Computed values

Formula; Case; Method; Remark; Result
amorphous SiO2 with 4.1 OH per nm²; "Mo(CO)6 adsorbed on a full inhibitor layer of (dimethylamino)dimethyl(octyl)silane (bound by SiMe2(nOct)(NMe2) + H* → SiC10H23* + C2H7N; 2.8 per nm²), less one molecule per cell,, 1.45 nm² cell"; transition-state theory on optB88-vdW//r²SCAN+rVV10; "not checked against measurements; a better pose may have been missed; one patch of a glass that a learned potential made; the reference layer relaxed to a lower form; the slab has a lower form; with estimated vibrations"; "Ea(molecular desorption, 250 °C) in the Arrhenius rate law 0.63 eV; lg(k_des/s⁻¹), molecular desorption, T = 150 °C 8.8; lg(k_des/s⁻¹), molecular desorption, T = 250 °C 10.3; lg(k_des/s⁻¹), molecular desorption, T = 350 °C 11.3"
Mo(110) (clean surface); "reaction [C6H13S]* + MoCl5 → Cl* + [C6H13S]MoCl4* at a full inhibitor layer of hexanethiol (bound by HexSH → C6H13S* + ½ H2; 5.9 per nm²), less one molecule per cell,, 1.54 nm² supercell, gas pressure 10 Pa"; transition-state theory on r²SCAN+rVV10; "not checked against measurements; from a constrained structure, not a true saddle; the adsorbed precursor is ionized, so this holds only at about one per cell; the reference layer relaxed to a lower form; the separated products may be too high; the top may be a constrained point on the way into the layer; with estimated vibrations"; "log10 of the net rate per site in s⁻¹ at 250 °C, ignoring competing reactions 3.0; log10 of the net rate per site in s⁻¹ at 400 °C, ignoring competing reactions 4.0; log10 of the net rate per site in s⁻¹ at 550 °C, ignoring competing reactions 3.5"